Relaxed structures from a DFT study of these cases:
- an N vacancy with added H near the interface of Si3N4 on the polar faces of Al0.25Ga0.75N
- an N vacancy near the interface of Si3N4 on the polar faces of Al0.25Ga0.75N

They can include metastable forms and reference structures, such as a clean host or a free molecule. Learned potentials proposed many of the starting structures, and made any amorphous part.

A periodic cell (Al20Ga55H22N145Si50), relaxed in r2SCAN:
292
Lattice="11.4786 0 0 -0.4415 11.4701 0 -0.3003 -0.2072 23.7841" pbc="T T T"
H 7.226 10.424 0.006
N 10.109 1.188 0.42
N 6.649 2.061 0.616
N 0.069 6.71 0.578
N 0.801 3.403 0.733
N 9.057 4.397 0.743
N 6.123 5.116 0.819
N 2.127 8.902 0.84
N 10.548 9.726 0.809
N 4.278 11.037 0.786
N 1.645 0.422 0.858
N 4.032 2.699 0.884
N 3.116 5.812 0.939
N 8.316 7.427 0.928
N 5.24 8.071 0.917
N 7.42 10.497 0.995
Ga 8.648 2.521 1.119
Ga 2.615 4.044 1.25
Al 0.383 1.658 1.277
Ga 10.937 4.896 1.28
Ga 10.164 7.896 1.327
Al 9.218 10.984 1.303
Ga 6.444 0.283 1.439
Ga 3.348 0.924 1.401
Ga 1.796 7.049 1.379
Al 0.84 10.2 1.379
Ga 7.847 5.648 1.507
Al 4.762 6.311 1.451
Ga 6.979 8.677 1.528
Ga 3.877 9.316 1.525
Ga 5.69 3.414 1.685
N 0.329 1.74 3.213
N 8.708 2.496 3.155
N 10.955 4.836 3.24
N 9.202 10.937 3.218
N 2.578 4.041 3.296
N 10.101 7.858 3.29
N 0.854 10.088 3.297
N 6.5 0.244 3.361
N 3.467 0.959 3.365
N 7.821 5.583 3.416
N 4.823 6.343 3.379
N 1.734 7.114 3.372
N 6.935 8.637 3.442
N 3.883 9.328 3.44
N 5.679 3.363 3.531
Ga 1.66 0.452 3.903
Ga 10.068 1.251 3.889
Ga 0.805 3.52 3.879
Ga 9.199 4.282 3.895
Al 3.031 5.809 3.881
Ga 10.542 9.661 3.917
Ga 6.997 2.01 4.001
Ga 3.85 2.758 3.991
Ga -0.043 6.593 3.957
Ga 8.337 7.381 3.988
Al 5.206 8.092 4.022
Al 2.118 8.857 3.994
Ga 7.437 10.45 3.964
Ga 4.31 11.156 4.037
Al 6.095 5.125 4.055
N 2.991 5.835 5.825
N 1.681 0.464 5.877
N 10.079 1.237 5.853
N 6.981 1.957 5.937
N 3.88 2.753 5.93
N 0.77 3.544 5.864
N 9.244 4.291 5.862
N 6.102 5.068 5.914
N -0.042 6.555 5.918
N 8.331 7.376 5.92
N 5.183 8.137 5.899
N 2.15 8.855 5.894
N 10.527 9.662 5.87
N 7.405 10.466 5.914
N 4.358 11.137 5.984
Al 6.534 0.211 6.55
Ga 0.372 1.748 6.526
Ga 8.763 2.505 6.517
Ga 5.652 3.269 6.542
Ga 2.55 4.053 6.512
Al 10.978 4.795 6.488
Ga 7.886 5.565 6.5
Ga 4.75 6.332 6.533
Al 1.711 7.088 6.471
Ga 10.116 7.879 6.522
Ga 6.968 8.65 6.512
Al 3.88 9.37 6.523
Ga 0.821 10.15 6.544
Ga 9.202 10.926 6.527
Ga 3.437 0.968 6.564
N 6.528 0.212 8.445
N 10.988 4.784 8.393
N 7.832 5.552 8.433
N 1.722 7.091 8.366
N 3.916 9.33 8.412
N 3.415 1 8.524
N 0.41 1.7 8.506
N 8.755 2.501 8.454
N 5.623 3.283 8.496
N 2.603 4.004 8.476
N 4.817 6.318 8.486
N 10.107 7.91 8.465
N 6.941 8.626 8.453
N 0.841 10.191 8.515
N 9.206 10.916 8.482
Ga 9.203 4.31 9.028
Al 6.105 5.033 9.048
Ga -0.042 6.596 9.015
Ga 8.316 7.36 9.014
Al 5.216 8.092 9.035
Ga 10.086 1.233 9.106
Ga 6.976 1.998 9.095
Al 3.89 2.756 9.105
Ga 0.835 3.513 9.124
Ga 3.011 5.81 9.092
Ga 2.146 8.852 9.105
Ga 7.425 10.408 9.089
Ga 4.299 11.133 9.074
Al 1.709 0.453 9.161
Ga 10.555 9.692 9.184
N 9.197 4.306 10.949
N 6.129 4.996 10.943
N -0.017 6.634 10.94
N 8.344 7.376 10.922
N 5.209 8.082 10.92
N 3.9 2.76 11.004
N 2.962 5.833 11.04
N 7.429 10.408 11.049
N 4.259 11.045 11.012
N 1.682 0.449 11.084
N 10.069 1.29 11.051
N 7.038 1.977 11.065
N 0.818 3.488 11.127
N 2.177 8.8 11.073
N 10.556 9.749 11.204
Ga 10.969 4.86 11.525
Ga 6.461 0.164 11.597
Al 8.787 2.573 11.578
Ga 5.668 3.224 11.633
Ga 7.862 5.614 11.582
Ga 4.782 6.264 11.559
Ga 10.1 7.893 11.6
Ga 6.983 8.59 11.565
Al 3.925 9.261 11.61
Ga 3.468 0.963 11.716
Al 0.351 1.7 11.653
Al 1.668 7.066 11.673
Ga 2.603 4.05 11.792
Ga 9.13 11.02 11.758
Ga 0.943 10.112 11.864
H 0.237 1.497 13.232
H 3.688 1.112 13.29
N 6.096 0.011 13.43
N 8.946 2.936 13.385
N 6.982 8.27 13.449
N 10.799 5.19 13.45
N 8.079 5.758 13.496
N 5.008 6.096 13.457
N 1.397 7.146 13.545
N 9.996 7.805 13.493
N 4.061 8.683 13.555
N 5.581 3.131 13.734
N 2.96 4.256 13.669
N 9.026 -0.011 13.802
N 1.588 9.83 13.808
H 6.555 3.384 13.943
H -0.008 4.525 13.87
Si 9.154 4.556 13.936
Si 8.399 7.402 14.005
Si 5.49 7.607 14.041
H 4.265 9.616 13.951
Si -0.208 6.83 14.115
Si 4.561 4.644 14.223
H 0.454 2.646 14.295
Si 2.387 8.335 14.318
H 9.329 10.965 14.35
Si 5.619 1.341 14.467
Si 6.962 11.177 14.49
Si 8.848 1.714 14.566
N 0.56 3.382 15.005
Si 2.183 3.883 15.134
Si 0.92 10.607 15.105
N 7.272 1.378 15.157
N 1.548 0.806 15.402
N 10.69 10.648 15.508
N 9.212 4.312 15.605
N 3.376 2.726 15.737
N 5.688 7.644 15.75
N 8.468 7.836 15.712
N 4.669 0.46 15.785
N 10.106 1.83 15.762
N 6.594 10.167 15.791
N -0.373 6.774 15.865
Si 10.627 3.451 16.031
N 4.717 4.82 15.958
N 2.809 8.035 16.007
Si -0.088 0.803 16.126
Si 3.04 1.167 16.183
H 9.047 5.104 16.213
N 1.963 5.239 16.257
Si 7.037 8.572 16.288
Si 9.815 7.564 16.745
Si 4.372 7.913 16.749
N 1.298 10.014 16.745
Si 5.269 10.85 16.785
Si 4.549 3.336 16.861
H 6.433 2.06 16.965
Si 0.513 5.745 17.012
Si 3.449 5.375 17.072
Si -0.356 10.188 17.128
N 4.247 9.561 17.392
N -0.387 4.197 17.473
Si 2.511 9.152 17.464
N 5.704 2.365 17.616
H 6.829 6.029 17.701
N -0.133 0.305 17.844
N 10.311 8.906 17.76
N 2.643 1.319 17.852
N 9.421 6.421 17.947
N 6.835 0.106 18.041
N 4.069 6.686 17.953
N 7.07 8.748 17.997
N 3.502 3.985 18.082
H 2.033 0.604 18.221
H 8.761 2.154 18.397
N 0.623 6.739 18.446
Si 7.947 5.995 18.659
Si 7.358 10.337 18.721
N 9.632 2.196 18.922
Si 2.722 2.704 18.858
Si 10.073 3.878 18.908
Si 5.925 1.268 19.037
Si 10.326 0.665 19.223
N 8.384 4.436 19.21
Si 10.592 6.496 19.242
N 2.118 8.848 19.204
N 8.965 10.646 19.3
Si 10.119 9.289 19.456
Si 6.489 8.11 19.558
Si 4.281 6.254 19.678
Si 1.611 7.256 19.819
N 4.961 -0.054 19.856
N 1.342 2.984 19.894
N 10.961 4.949 19.944
N 3.856 2.332 20.075
N 5.439 4.905 20.061
N 2.584 5.844 20.119
N 7.511 6.881 20.098
N 9.916 7.78 20.148
N 4.885 7.904 20.119
N 6.613 9.741 20.158
N 6.481 2.464 20.263
Si 7.194 4.054 20.356
N -0.021 9.903 20.401
N 2.156 0.343 20.531
Si 1.177 4.628 20.476
Si 1.714 10.068 20.457
Si 4.765 9.699 20.647
Si 4.984 3.37 20.67
Si 3.799 0.782 20.756
N 10.907 0.895 20.932
Si 1.016 1.579 20.929
H -0.41 10.691 20.931
Si 8.714 7.419 21.312
N 0.709 7.307 21.418
H 0.133 8.145 21.389
N 3.123 9.843 21.554
H 7.506 0.891 21.689
Si 7.226 10.054 21.761
N 8.272 0.251 21.93
N 7.454 4.431 22.056
N 0.906 4.736 22.156
N 9.535 6.143 22.226
N 8.236 8.785 22.177
Si 9.696 1.21 22.287
H 1.235 2.071 22.323
N 9.852 2.939 22.271
N 5.52 10.005 22.276
N 4.289 0.875 22.399
N 4.879 3.569 22.372
H 5.496 6.199 22.435
Si -0.175 6.128 22.544
Si 9.077 4.496 22.765
Si 5.936 4.847 22.829
Si 4.064 10.695 22.826
Si -0.17 3.689 22.971
Si 4.807 2.17 23.325
H 1.91 8.655 23.604
H 10.185 9.476 23.57
H 7.969 7.341 23.695
H 4.957 7.93 23.68

A periodic cell (Al20Ga55H22N145Si50, charge +2), relaxed in r2SCAN:
292
Lattice="11.4786 0 0 -0.4415 11.4701 0 -0.3003 -0.2072 23.7841" pbc="T T T"
H 7.144 10.443 0.022
N 0.04 6.587 0.534
N 6.617 2.09 0.64
N 10.03 1.254 0.654
N 0.694 3.432 0.72
N 9.106 4.46 0.705
N 6.1 5.128 0.813
N 2.067 8.906 0.834
N 10.504 9.731 0.824
N 4.251 11.046 0.786
N 1.577 0.471 0.852
N 3.979 2.706 0.88
N 3.093 5.816 0.894
N 8.286 7.451 0.912
N 5.203 8.084 0.914
N 7.385 10.513 1.003
Ga 8.567 2.587 1.247
Ga 2.593 4.067 1.284
Ga 10.135 7.878 1.328
Ga 3.317 0.925 1.418
Al 0.341 1.693 1.436
Ga 10.948 4.851 1.389
Ga 1.77 7.039 1.377
Al 0.797 10.22 1.392
Al 9.164 10.97 1.397
Ga 6.41 0.3 1.47
Ga 7.828 5.681 1.5
Al 4.729 6.326 1.46
Ga 6.94 8.689 1.542
Ga 3.835 9.322 1.528
Ga 5.632 3.433 1.697
N 8.668 2.531 3.212
N 0.309 1.755 3.3
N 2.542 4.051 3.299
N 10.932 4.83 3.289
N 10.084 7.854 3.281
N 0.827 10.105 3.297
N 9.17 10.941 3.272
N 6.472 0.257 3.379
N 3.432 0.964 3.367
N 7.795 5.591 3.402
N 4.788 6.349 3.374
N 1.706 7.115 3.357
N 6.907 8.643 3.446
N 3.854 9.335 3.436
N 5.64 3.376 3.536
Ga 10.03 1.259 3.948
Al 3.005 5.819 3.91
Ga 10.521 9.659 3.945
Ga 1.645 0.447 3.965
Ga 6.949 2.023 4.04
Ga 3.819 2.763 4.013
Ga 0.792 3.531 3.963
Ga 9.159 4.306 3.956
Ga -0.063 6.606 3.987
Ga 8.311 7.389 3.998
Al 5.176 8.099 4.031
Al 2.093 8.863 4.001
Ga 7.398 10.452 4.002
Al 6.065 5.136 4.064
Ga 4.281 11.161 4.054
N 2.971 5.837 5.833
N 1.663 0.463 5.908
N 10.055 1.245 5.886
N 3.856 2.756 5.939
N 0.754 3.55 5.906
N 9.223 4.302 5.892
N 6.083 5.074 5.915
N -0.06 6.559 5.928
N 8.313 7.38 5.92
N 5.163 8.14 5.899
N 2.129 8.855 5.894
N 10.511 9.661 5.882
N 7.381 10.468 5.933
N 6.955 1.964 5.958
N 4.335 11.141 5.989
Ga 8.736 2.512 6.549
Ga 2.538 4.059 6.549
Al 10.96 4.803 6.523
Ga 7.86 5.577 6.525
Ga 4.733 6.338 6.549
Al 1.695 7.091 6.49
Ga 10.094 7.881 6.544
Ga 6.946 8.65 6.529
Al 3.862 9.371 6.535
Al 6.509 0.213 6.572
Ga 3.422 0.971 6.593
Ga 0.353 1.747 6.566
Ga 5.628 3.28 6.565
Ga 0.804 10.145 6.573
Ga 9.181 10.924 6.55
N 10.977 4.786 8.412
N 7.816 5.557 8.446
N 1.712 7.086 8.374
N 3.907 9.328 8.416
N 6.512 0.211 8.456
N 3.404 1.001 8.54
N 0.399 1.699 8.527
N 8.739 2.504 8.472
N 5.608 3.286 8.507
N 2.593 4.004 8.495
N 4.806 6.318 8.492
N 10.095 7.909 8.476
N 6.93 8.623 8.459
N 0.832 10.189 8.531
N 9.194 10.914 8.492
Ga 9.188 4.316 9.042
Ga -0.051 6.597 9.031
Ga 8.304 7.362 9.033
Al 5.207 8.091 9.048
Ga 10.072 1.232 9.12
Ga 6.957 1.996 9.108
Al 3.88 2.755 9.126
Ga 0.825 3.514 9.146
Al 6.093 5.035 9.066
Ga 3.005 5.811 9.109
Ga 2.143 8.845 9.114
Ga 7.411 10.405 9.098
Ga 4.286 11.128 9.09
Al 1.701 0.452 9.183
Ga 10.543 9.691 9.198
N -0.019 6.63 10.949
N 8.342 7.375 10.935
N 5.211 8.078 10.928
N 3.896 2.755 11.018
N 9.19 4.31 10.954
N 6.126 4.993 10.955
N 2.966 5.827 11.05
N 7.422 10.402 11.047
N 4.25 11.037 11.022
N 1.681 0.448 11.107
N 10.06 1.288 11.055
N 7.025 1.969 11.068
N 0.814 3.485 11.14
N 2.183 8.783 11.067
N 10.555 9.746 11.207
Ga 10.962 4.856 11.528
Ga 6.456 0.154 11.598
Al 8.773 2.574 11.567
Ga 5.664 3.222 11.644
Ga 7.857 5.613 11.594
Ga 4.783 6.264 11.574
Ga 10.1 7.892 11.605
Ga 6.982 8.59 11.576
Al 3.926 9.253 11.622
Ga 3.473 0.96 11.731
Al 0.341 1.699 11.66
Al 1.669 7.054 11.673
Ga 2.604 4.047 11.797
Ga 0.953 10.096 11.843
Ga 9.122 11.015 11.754
H 0.2 1.512 13.239
H 3.756 1.13 13.307
N 6.083 -0.024 13.428
N 8.908 2.943 13.365
N 10.799 5.175 13.454
N 8.084 5.763 13.509
N 5.031 6.089 13.47
N 1.415 7.114 13.549
N 10.015 7.796 13.496
N 7.002 8.277 13.465
N 4.099 8.65 13.565
N 5.588 3.126 13.737
N 2.977 4.254 13.669
N 1.687 9.791 13.744
N 9.006 -0.023 13.771
H 6.565 3.367 13.942
H -0.005 4.512 13.862
Si 9.146 4.547 13.934
Si 8.418 7.404 14.006
H 4.284 9.592 13.951
Si -0.195 6.813 14.106
Si 5.522 7.594 14.058
Si 4.579 4.637 14.224
H 0.47 2.666 14.253
Si 2.431 8.291 14.299
H 9.325 10.949 14.292
Si 5.606 1.323 14.444
Si 8.823 1.705 14.523
Si 6.955 11.16 14.479
N 0.584 3.36 15.007
Si 1.006 10.572 15.014
N 7.262 1.363 15.139
Si 2.201 3.876 15.126
N 1.614 0.777 15.284
N 10.759 10.59 15.323
N 9.215 4.286 15.603
N 10.122 1.807 15.661
N 3.394 2.724 15.735
N 8.491 7.845 15.716
N 4.679 0.448 15.79
N 5.722 7.636 15.778
N 6.609 10.169 15.805
Si -0.051 0.772 15.899
N -0.359 6.758 15.86
Si 10.632 3.416 16.003
N 4.73 4.823 15.966
N 2.841 8.006 16.006
Si 3.055 1.156 16.143
H 9.067 5.086 16.203
N 1.976 5.226 16.255
Si 7.066 8.582 16.299
Si 9.838 7.56 16.726
N 1.321 9.995 16.678
Si 4.397 7.908 16.758
Si 5.284 10.849 16.787
Si 4.56 3.334 16.854
H 6.444 2.06 16.959
Si 0.524 5.721 16.988
Si -0.352 10.166 16.969
Si 3.459 5.373 17.068
Si 2.521 9.141 17.428
N 4.259 9.556 17.403
N -0.383 4.174 17.452
N -0.126 0.293 17.578
N 5.716 2.365 17.614
H 6.83 6.064 17.709
N 10.351 8.92 17.732
N 2.62 1.315 17.812
N 9.436 6.426 17.941
N 4.064 6.685 17.974
N 7.137 8.782 18.017
N 6.857 0.114 18.058
N 3.507 3.982 18.082
H 2.061 0.555 18.169
N 0.643 6.72 18.431
Si 7.963 6.007 18.645
Si 7.438 10.384 18.72
H 8.688 2.125 18.754
Si 2.729 2.693 18.827
Si 10.067 3.887 18.863
Si 10.527 0.704 18.995
Si 5.926 1.276 19.027
N 9.682 2.198 18.952
N 8.375 4.439 19.203
Si 10.608 6.499 19.213
N 2.095 8.837 19.203
N 9.077 10.725 19.279
Si 10.162 9.316 19.426
Si 6.556 8.147 19.569
Si 4.297 6.268 19.679
Si 1.629 7.226 19.788
N 4.982 -0.054 19.869
N 1.351 2.947 19.909
N 10.957 4.949 19.914
N 3.867 2.309 20.036
N 5.432 4.902 20.055
N 7.549 6.879 20.108
N 9.961 7.792 20.145
N 4.945 7.938 20.12
N 2.584 5.815 20.154
N 6.727 9.784 20.189
N 6.482 2.477 20.265
Si 7.125 4.097 20.297
N 2.162 0.308 20.492
Si 0.775 1.349 20.452
Si 1.139 4.586 20.462
N -0.008 9.916 20.466
Si 1.757 10.045 20.463
Si 4.828 9.736 20.648
Si 3.79 0.779 20.747
Si 4.964 3.356 20.663
H -0.453 10.478 21.187
H 7.997 0.856 21.343
Si 8.764 7.382 21.306
N 0.737 7.269 21.434
H 0.154 8.106 21.408
N 3.171 9.843 21.562
Si 7.322 10.042 21.805
N 8.548 0.258 21.975
N 7.325 4.49 22.026
N 0.175 1.475 22.212
N 0.737 4.611 22.17
N 9.589 6.029 22.209
N 8.292 8.731 22.21
N 5.591 10.068 22.288
N 4.258 0.883 22.401
N 9.798 3.053 22.373
N 4.804 3.573 22.361
H 5.345 6.219 22.429
Si -0.125 6.138 22.508
Si 9.713 1.321 22.697
Si 8.861 4.502 22.715
H 0.788 0.899 22.848
Si 0.023 3.201 22.804
Si 5.812 4.88 22.824
Si 4.094 10.711 22.829
Si 4.765 2.182 23.326
H 1.87 8.665 23.599
H 10.093 9.477 23.587
H 7.934 7.405 23.682
H 4.922 7.934 23.677

A periodic cell (Al20Ga55H22N145Si50, charge +2), relaxed in r2SCAN:
292
Lattice="11.4786 0 0 -0.4415 11.4701 0 -0.3003 -0.2072 23.7841" pbc="T T T"
H 7.141 10.431 0.017
N 0.035 6.582 0.535
N 10.036 1.251 0.634
N 6.616 2.087 0.634
N 0.689 3.43 0.701
N 9.091 4.473 0.727
N 6.089 5.128 0.814
N 2.073 8.895 0.827
N 10.509 9.727 0.815
N 4.255 11.039 0.791
N 1.611 0.452 0.874
N 3.979 2.699 0.882
N 3.091 5.807 0.896
N 8.277 7.451 0.91
N 5.202 8.077 0.914
N 7.385 10.506 0.998
Ga 8.582 2.582 1.22
Ga 2.575 4.059 1.268
Ga 10.127 7.861 1.318
Al 0.29 1.727 1.408
Ga 10.944 4.842 1.378
Ga 1.763 7.021 1.373
Al 0.786 10.143 1.418
Al 9.162 10.976 1.378
Ga 6.427 0.299 1.463
Ga 3.405 0.933 1.464
Ga 7.815 5.683 1.508
Al 4.724 6.319 1.462
Ga 6.938 8.687 1.542
Ga 3.842 9.311 1.528
Ga 5.64 3.433 1.692
N 8.671 2.523 3.202
N 0.32 1.733 3.271
N 2.539 4.043 3.292
N 10.932 4.819 3.285
N 10.083 7.849 3.276
N 0.828 10.109 3.293
N 9.17 10.935 3.26
N 6.47 0.254 3.375
N 3.425 0.954 3.379
N 7.788 5.589 3.409
N 4.784 6.344 3.376
N 1.702 7.112 3.354
N 6.904 8.639 3.446
N 3.851 9.33 3.435
N 5.639 3.369 3.532
Ga 10.029 1.252 3.937
Ga 9.157 4.299 3.949
Al 3.001 5.812 3.907
Ga 10.509 9.652 3.944
Ga 1.64 0.445 3.989
Ga 6.953 2.019 4.036
Ga 3.82 2.769 4.017
Ga 0.791 3.523 3.954
Ga -0.067 6.596 3.984
Ga 8.308 7.385 4
Al 5.176 8.091 4.033
Al 2.095 8.854 4.005
Ga 7.398 10.447 3.999
Al 6.061 5.131 4.067
Ga 4.288 11.149 4.062
N 2.967 5.829 5.83
N 1.661 0.457 5.915
N 10.057 1.238 5.876
N 3.854 2.749 5.938
N 0.752 3.539 5.898
N 9.22 4.295 5.888
N 6.079 5.068 5.917
N -0.062 6.552 5.925
N 8.311 7.375 5.92
N 5.16 8.134 5.9
N 2.127 8.85 5.893
N 10.51 9.655 5.878
N 7.381 10.463 5.93
N 6.954 1.957 5.954
N 4.333 11.135 5.991
Ga 8.736 2.506 6.546
Ga 2.534 4.052 6.55
Al 10.957 4.796 6.52
Ga 7.858 5.57 6.524
Al 1.692 7.083 6.492
Ga 10.092 7.874 6.545
Ga 6.945 8.645 6.531
Al 3.86 9.364 6.54
Ga 9.179 10.919 6.55
Al 6.51 0.208 6.574
Ga 3.423 0.966 6.6
Ga 0.348 1.743 6.571
Ga 5.628 3.273 6.567
Ga 4.73 6.331 6.551
Ga 0.801 10.136 6.58
N 10.976 4.778 8.408
N 7.814 5.55 8.444
N 1.71 7.079 8.373
N 3.904 9.321 8.418
N 6.51 0.204 8.456
N 3.402 0.994 8.542
N 0.396 1.692 8.527
N 8.737 2.496 8.469
N 5.606 3.279 8.507
N 2.591 3.997 8.494
N 4.803 6.311 8.492
N 10.093 7.902 8.475
N 6.927 8.617 8.459
N 0.829 10.181 8.532
N 9.192 10.907 8.49
Ga 9.187 4.309 9.042
Ga -0.053 6.589 9.033
Ga 8.302 7.354 9.034
Ga 10.069 1.225 9.123
Ga 6.956 1.989 9.111
Al 3.878 2.749 9.131
Ga 0.822 3.508 9.149
Al 6.091 5.028 9.069
Ga 3.002 5.804 9.113
Al 5.204 8.084 9.052
Ga 2.14 8.838 9.119
Ga 7.409 10.399 9.102
Ga 4.285 11.12 9.096
Al 1.698 0.445 9.186
Ga 10.54 9.683 9.203
N -0.022 6.622 10.949
N 8.339 7.368 10.935
N 5.208 8.07 10.93
N 3.893 2.747 11.02
N 9.187 4.303 10.953
N 6.123 4.986 10.957
N 7.419 10.395 11.05
N 4.247 11.03 11.024
N 1.676 0.44 11.105
N 10.057 1.281 11.056
N 7.022 1.963 11.069
N 0.812 3.478 11.14
N 2.963 5.82 11.052
N 2.181 8.775 11.069
N 10.551 9.739 11.209
Ga 10.959 4.848 11.533
Ga 6.452 0.149 11.604
Al 8.77 2.567 11.57
Ga 7.855 5.606 11.598
Ga 4.781 6.256 11.58
Ga 10.098 7.884 11.608
Ga 6.979 8.582 11.58
Al 3.924 9.245 11.628
Ga 3.466 0.952 11.736
Al 0.338 1.691 11.663
Ga 5.661 3.214 11.65
Al 1.667 7.047 11.677
Ga 2.602 4.039 11.804
Ga 0.95 10.088 11.85
Ga 9.118 11.009 11.762
H 0.197 1.504 13.24
H 3.729 1.117 13.308
N 6.081 -0.024 13.434
N 8.904 2.937 13.366
N 10.797 5.167 13.456
N 8.082 5.756 13.511
N 5.029 6.081 13.475
N 10.013 7.788 13.498
N 7 8.27 13.467
N 1.412 7.107 13.55
N 4.097 8.643 13.566
N 5.586 3.119 13.741
N 2.975 4.247 13.673
N 1.684 9.784 13.744
N 9.004 -0.03 13.773
H 6.563 3.362 13.945
H -0.008 4.504 13.868
Si 9.144 4.54 13.939
Si 8.415 7.397 14.01
H 4.281 9.584 13.956
Si -0.197 6.805 14.111
Si 5.52 7.587 14.063
Si 4.576 4.63 14.232
H 0.468 2.66 14.26
Si 2.428 8.284 14.303
H 9.325 10.944 14.296
Si 5.61 1.32 14.458
Si 8.823 1.7 14.527
Si 6.954 11.155 14.484
N 0.581 3.356 15.01
Si 1.002 10.565 15.016
N 7.264 1.358 15.145
Si 2.199 3.869 15.132
N 1.612 0.769 15.285
N 10.755 10.581 15.321
N 9.213 4.277 15.607
N 10.123 1.801 15.66
N 3.392 2.716 15.739
N 8.488 7.84 15.718
N 4.679 0.444 15.796
N 5.721 7.631 15.781
N 6.607 10.164 15.809
Si -0.054 0.762 15.904
N -0.363 6.749 15.862
Si 10.63 3.409 16.01
N 4.726 4.815 15.973
N 2.84 8 16.007
Si 3.05 1.148 16.15
H 9.061 5.075 16.21
N 1.973 5.221 16.257
Si 7.064 8.578 16.303
Si 9.835 7.552 16.731
N 1.317 9.983 16.677
Si 4.394 7.902 16.762
Si 5.283 10.845 16.796
Si 4.553 3.325 16.864
H 6.446 2.061 16.976
Si 0.521 5.713 16.993
Si -0.357 10.158 16.97
Si 3.454 5.365 17.076
Si 2.517 9.136 17.433
N 4.255 9.55 17.405
N -0.386 4.168 17.457
N -0.131 0.283 17.576
N 5.712 2.362 17.626
H 6.827 6.059 17.719
N 10.349 8.91 17.734
N 2.609 1.306 17.816
N 9.432 6.418 17.942
N 4.062 6.679 17.977
N 7.136 8.779 18.02
N 6.851 0.11 18.066
N 3.497 3.972 18.087
H 2.031 0.56 18.171
N 0.641 6.713 18.433
Si 7.961 6.001 18.654
Si 7.441 10.383 18.724
H 8.692 2.11 18.775
Si 2.713 2.681 18.837
Si 10.066 3.876 18.873
Si 10.548 0.699 19.011
Si 5.918 1.272 19.04
N 9.688 2.19 18.956
N 8.372 4.434 19.216
Si 10.606 6.491 19.215
N 2.095 8.829 19.206
N 9.081 10.718 19.28
Si 10.163 9.31 19.431
Si 6.556 8.144 19.571
Si 4.292 6.267 19.684
Si 1.627 7.219 19.792
N 4.982 -0.064 19.883
N 1.352 2.935 19.923
N 10.955 4.945 19.918
N 3.876 2.294 20.026
N 5.426 4.9 20.061
N 7.547 6.879 20.114
N 9.961 7.784 20.144
N 4.944 7.935 20.123
N 2.584 5.813 20.16
N 6.727 9.779 20.192
N 6.48 2.476 20.28
Si 7.122 4.097 20.311
N 2.157 0.299 20.498
Si 0.746 1.339 20.528
Si 1.136 4.571 20.467
N -0.008 9.899 20.478
Si 1.754 10.042 20.464
Si 3.778 0.769 20.746
Si 4.957 3.353 20.66
Si 4.833 9.729 20.652
H -0.442 10.505 21.171
Si 8.765 7.386 21.309
H 7.939 0.874 21.413
N 0.734 7.261 21.439
H 0.152 8.1 21.412
N 3.171 9.829 21.573
Si 7.339 10.057 21.799
N 8.545 0.258 21.974
N 7.304 4.513 22.038
N 0.089 1.489 22.165
N 0.725 4.599 22.171
N 9.579 6.037 22.221
N 8.302 8.74 22.213
N 5.599 10.068 22.294
N 4.242 0.875 22.409
N 9.744 3.082 22.405
N 4.788 3.571 22.362
H 5.298 6.22 22.439
Si -0.132 6.122 22.498
Si 9.771 1.325 22.631
Si 8.84 4.516 22.732
Si 0 3.162 22.757
Si 5.79 4.886 22.821
Si 4.1 10.704 22.822
Si 4.766 2.177 23.317
H 1.302 0.332 23.634
H 1.873 8.645 23.592
H 10.093 9.463 23.578
H 7.925 7.404 23.679
H 4.921 7.926 23.677
